## wurtzite GaN [P63mc], As on Ga's site, charge +2, no free-carrier scattering, 1e20 defects/cm³, averaged over directions
HSE06 (partly with r2SCAN force constants) + T-matrix and Boltzmann transport results
remark: the same calculation in r2SCAN missed its lab check on dopants that give free carriers; the defect's scattering is probably a little low
lattice thermal conductivity at 300 K (free paths limited by boundaries to 20 nm): 18.2 W/(m K)
lattice thermal conductivity at 300 K (free paths limited by boundaries to 100 nm): 45.2 W/(m K)
lattice thermal conductivity at 300 K (free paths limited by boundaries to 1000 nm): 98.5 W/(m K)

## aluminum nitride, As_N defect, neutral, 1e20 defects/cm³
r2SCAN + T-matrix and Boltzmann transport results
remark: this method missed its lab check
lattice thermal conductivity at 300 K (perpendicular to c): 135 W/(m K)
lattice thermal conductivity at 300 K (along c): 134 W/(m K)

## indium gallium zinc oxide [#160], B_Ga defect, ordered model, neutral, 1e20 defects/cm³, averaged over directions
HSE06 (partly with r2SCAN force constants) + T-matrix and Boltzmann transport results
remark: the same calculation in r2SCAN missed its lab check; the real, disordered material conducts heat much less well
lattice thermal conductivity at 300 K (with only the defect's mass change): 24.6 W/(m K)
lattice thermal conductivity at 300 K (with only the defect's force-constant change): 21.1 W/(m K)

## 4H-SiC [P63mc], B on Si's site, 4H polytype, hexagonal (h) Si site, charge -1, no free-carrier scattering, 1e20 defects/cm³
HSE06 (partly with r2SCAN force constants) + T-matrix and Boltzmann transport results
remark: the same calculation in r2SCAN missed its lab check on dopants that give free carriers; the defect's scattering is probably a little low
lattice thermal conductivity at 300 K (perpendicular to c): 417 W/(m K)
lattice thermal conductivity at 300 K (along c): 348 W/(m K)

## zinc-blende GaAs [F-43m], Hf on Ga's site, charge +1, no free-carrier scattering
PBEsol (partly with r2SCAN force constants) + T-matrix and Boltzmann transport results
remark: the same calculation in r2SCAN missed its lab check on dopants that give free carriers; the defect's scattering is probably a little low; from a small supercell, whose images affect the defect strongly
lattice thermal conductivity at 300 K (1e17 defects/cm³): 35.8 W/(m K)
lattice thermal conductivity at 300 K (1e18 defects/cm³): 34.9 W/(m K)
lattice thermal conductivity at 300 K (1e19 defects/cm³): 29.7 W/(m K)
lattice thermal conductivity at 300 K (1e20 defects/cm³): 18.3 W/(m K)
lattice thermal conductivity at 300 K (1e21 defects/cm³): 7.49 W/(m K)

## zinc-blende boron phosphide, As_B defect, charge +1, 1 unpaired electron, no free-carrier scattering
HSE06 (partly with r2SCAN force constants) + T-matrix and Boltzmann transport results
remark: the same calculation in r2SCAN missed its lab check on dopants that give free carriers; leaves out scattering by the defect's spin or reorientation; from a small supercell, whose images affect the defect strongly
lattice thermal conductivity at 300 K (1e17 defects/cm³): 528 W/(m K)
lattice thermal conductivity at 300 K (1e18 defects/cm³): 488 W/(m K)
lattice thermal conductivity at 300 K (1e19 defects/cm³): 357 W/(m K)
lattice thermal conductivity at 300 K (1e20 defects/cm³): 160 W/(m K)
lattice thermal conductivity at 300 K (1e21 defects/cm³): 50.9 W/(m K)

## carbon [#227], S_C defect, neutral, 1e20 defects/cm³
HSE06 (partly with r2SCAN force constants) + T-matrix and Boltzmann transport results
remark: the same calculation in r2SCAN missed its lab check; from a small supercell, whose images affect the defect strongly; the force constants are rough
lattice thermal conductivity at 300 K (with only the defect's mass change): 1070 W/(m K)
lattice thermal conductivity at 300 K (with only the defect's force-constant change): 581 W/(m K)

## β-silicon nitride, Ga_Si defect, charge -1, no free-carrier scattering, averaged over directions
r2SCAN + T-matrix and Boltzmann transport results
remark: this method missed its lab check on dopants that give free carriers; the defect's scattering is probably a little low; this method makes the pure crystal's conductivity far too high
lattice thermal conductivity at 300 K (1e17 defects/cm³): 204 W/(m K)
lattice thermal conductivity at 300 K (1e18 defects/cm³): 200 W/(m K)
lattice thermal conductivity at 300 K (1e19 defects/cm³): 170 W/(m K)
lattice thermal conductivity at 300 K (1e20 defects/cm³): 93.8 W/(m K)
lattice thermal conductivity at 300 K (1e21 defects/cm³): 38.5 W/(m K)

## cubic BAs [F-43m], O on As's site, charge -1, 2 unpaired electrons, O relaxed off the site, no free-carrier scattering, 1e20 defects/cm³
HSE06 (partly with r2SCAN force constants) + T-matrix and Boltzmann transport results
remark: the same calculation in r2SCAN missed its lab check on dopants that give free carriers; leaves out scattering by the defect's spin or reorientation; from a small supercell, whose images affect the defect strongly
lattice thermal conductivity at 300 K (with only the defect's mass change): 247 W/(m K)
lattice thermal conductivity at 300 K (with only the defect's force-constant change): 114 W/(m K)

## gallium phosphide, Cu_Ga defect, charge -2, no free-carrier scattering, 1e20 defects/cm³
r2SCAN + T-matrix and Boltzmann transport results
remark: this method missed its lab check on dopants that give free carriers; the defect's scattering is probably a little low; the change in the bonds probably reaches beyond the atoms calculated
lattice thermal conductivity at 300 K (free paths limited by boundaries to 20 nm): 7.36 W/(m K)
lattice thermal conductivity at 300 K (free paths limited by boundaries to 100 nm): 19.3 W/(m K)
lattice thermal conductivity at 300 K (free paths limited by boundaries to 1000 nm): 48.1 W/(m K)

## beta-gallium oxide, P_O defect, threefold (two tetrahedral Ga neighbors) O site, charge +1, P relaxed off the site, no free-carrier scattering, 1e20 defects/cm³, axes b < c < a
HSE06 (partly with r2SCAN force constants) + T-matrix and Boltzmann transport results
remark: the same calculation in r2SCAN missed its lab check on dopants that give free carriers; the defect's scattering is probably a little low
lattice thermal conductivity at 300 K (along a): 10.3 W/(m K)
lattice thermal conductivity at 300 K (along b): 15.6 W/(m K)
lattice thermal conductivity at 300 K (perpendicular to a and b): 13.9 W/(m K)

## aluminum arsenide, vacant As lattice site, charge +1, no free-carrier scattering, 1e20 defects/cm³
PBEsol (partly with r2SCAN force constants) + T-matrix and Boltzmann transport results
remark: the same calculation in r2SCAN missed its lab check on dopants that give free carriers; the defect's scattering is probably a little low; a lower structure may have been missed; this charge state may not be the stable one; rough, as an atom is too loosely held to be harmonic
lattice thermal conductivity at 300 K (free paths limited by boundaries to 20 nm): 5.41 W/(m K)
lattice thermal conductivity at 300 K (free paths limited by boundaries to 100 nm): 8.97 W/(m K)
lattice thermal conductivity at 300 K (free paths limited by boundaries to 1000 nm): 11.8 W/(m K)

## silicon, N_Si defect, charge -1, N relaxed off the site, no free-carrier scattering
r2SCAN + T-matrix and Boltzmann transport results
remark: this method missed its lab check on dopants that give free carriers; rough, as it's largely extrapolated to long waves
lattice thermal conductivity at 300 K (1e21 defects/cm³): 25.1 W/(m K)

## alpha-alumina, N_O defect, neutral, 1 unpaired electron, averaged over directions
HSE06 (partly with r2SCAN force constants) + T-matrix and Boltzmann transport results
remark: the same calculation in r2SCAN missed its lab check; leaves out scattering by the defect's spin or reorientation
lattice thermal conductivity at 300 K (1e17 defects/cm³): 37.3 W/(m K)
lattice thermal conductivity at 300 K (1e18 defects/cm³): 37.3 W/(m K)
lattice thermal conductivity at 300 K (1e19 defects/cm³): 37.2 W/(m K)
lattice thermal conductivity at 300 K (1e20 defects/cm³): 36.3 W/(m K)
lattice thermal conductivity at 300 K (1e21 defects/cm³): 30.9 W/(m K)

## indium nitride, P_N defect, neutral, 1e20 defects/cm³, averaged over directions
r2SCAN + T-matrix and Boltzmann transport results
remark: this method missed its lab check
lattice thermal conductivity at 300 K (free paths limited by boundaries to 20 nm): 10.3 W/(m K)
lattice thermal conductivity at 300 K (free paths limited by boundaries to 100 nm): 23.3 W/(m K)
lattice thermal conductivity at 300 K (free paths limited by boundaries to 1000 nm): 45.4 W/(m K)

## germanium, H_Ge defect, charge -3, H relaxed off the site, like an interstitial beside a vacancy, no free-carrier scattering
PBEsol (partly with r2SCAN force constants) + T-matrix and Boltzmann transport results
remark: the same calculation in r2SCAN missed its lab check on dopants that give free carriers; rough, as its electronic state depends on the k-points; the host's gap nearly or wholly closes in this functional; rough, as an atom is too loosely held to be harmonic; sensitive to a small gap between the defect's levels
lattice thermal conductivity at 300 K (1e17 defects/cm³): 49.4 W/(m K)
lattice thermal conductivity at 300 K (1e18 defects/cm³): 46.0 W/(m K)
lattice thermal conductivity at 300 K (1e19 defects/cm³): 33.0 W/(m K)
lattice thermal conductivity at 300 K (1e20 defects/cm³): 14.1 W/(m K)

## m-hafnium oxide, P_Hf defect, charge -1, P relaxed off the site, no free-carrier scattering, 1e20 defects/cm³, averaged over directions
r2SCAN + T-matrix and Boltzmann transport results
remark: this method missed its lab check on dopants that give free carriers; the defect's scattering is probably a little low; the host's anharmonic force constants fit less well than usual
lattice thermal conductivity at 300 K (with only the defect's force-constant change): 10.7 W/(m K)

## monoclinic zirconia [#14], H_O defect, threefold O site, charge +1, no free-carrier scattering, 1e20 defects/cm³, averaged over directions
PBEsol (partly with r2SCAN force constants) + T-matrix and Boltzmann transport results
remark: the same calculation in r2SCAN missed its lab check on dopants that give free carriers; the host's anharmonic force constants fit less well than usual
lattice thermal conductivity at 300 K (with only the defect's mass change): 10.7 W/(m K)

## c-boron nitride, Naᵢ defect, charge +1, no free-carrier scattering
PBEsol (partly with r2SCAN force constants) + T-matrix and Boltzmann transport results
remark: the same calculation in r2SCAN missed its lab check on dopants that give free carriers; the defect's scattering is probably a little low
lattice thermal conductivity at 300 K (1e17 defects/cm³): 865 W/(m K)
lattice thermal conductivity at 300 K (1e18 defects/cm³): 837 W/(m K)
lattice thermal conductivity at 300 K (1e19 defects/cm³): 662 W/(m K)
lattice thermal conductivity at 300 K (1e20 defects/cm³): 322 W/(m K)
lattice thermal conductivity at 300 K (1e21 defects/cm³): 121 W/(m K)

## cubic indium oxide, Fe_In defect, S6-symmetric In site, charge +2, 3 unpaired electrons, no free-carrier scattering
PBEsol (partly with r2SCAN force constants) + T-matrix and Boltzmann transport results
remark: the same calculation in r2SCAN missed its lab check on dopants that give free carriers; the defect's scattering is probably a little low; leaves out scattering by the defect's spin or reorientation; the change in the bonds probably reaches beyond the atoms calculated
lattice thermal conductivity at 300 K (1e17 defects/cm³): 12.8 W/(m K)
lattice thermal conductivity at 300 K (1e18 defects/cm³): 12.8 W/(m K)
lattice thermal conductivity at 300 K (1e19 defects/cm³): 12.6 W/(m K)
lattice thermal conductivity at 300 K (1e20 defects/cm³): 11.3 W/(m K)
lattice thermal conductivity at 300 K (1e21 defects/cm³): 7.36 W/(m K)

## indium phosphide, I_P defect, charge +2, no free-carrier scattering, 1e20 defects/cm³
PBEsol (partly with r2SCAN force constants) + T-matrix and Boltzmann transport results
remark: the same calculation in r2SCAN missed its lab check on dopants that give free carriers
lattice thermal conductivity at 300 K (with only the defect's mass change): 27.3 W/(m K)

## wurtzite ZnO [P63mc], P on Zn's site, charge +3, no free-carrier scattering, 1e20 defects/cm³, averaged over directions
HSE06 (partly with r2SCAN force constants) + T-matrix and Boltzmann transport results
remark: the same calculation in r2SCAN missed its lab check on dopants that give free carriers; the defect's scattering is probably a little low
lattice thermal conductivity at 300 K (free paths limited by boundaries to 20 nm): 6.90 W/(m K)
lattice thermal conductivity at 300 K (free paths limited by boundaries to 100 nm): 10.5 W/(m K)
lattice thermal conductivity at 300 K (free paths limited by boundaries to 1000 nm): 15.9 W/(m K)

## zinc-blende GeSi [#216], Mg_Ge defect, ordered model, neutral, 2 unpaired electrons, 1e20 defects/cm³
HSE06 (partly with r2SCAN force constants) + T-matrix and Boltzmann transport results
remark: the same calculation in r2SCAN missed its lab check; leaves out scattering by the defect's spin or reorientation; the change in the bonds probably reaches beyond the atoms calculated; rough, as its electronic state depends on the k-points; the real, disordered material conducts heat much less well
lattice thermal conductivity at 300 K (with only the defect's mass change): 94.3 W/(m K)
lattice thermal conductivity at 300 K (with only the defect's force-constant change): 42.0 W/(m K)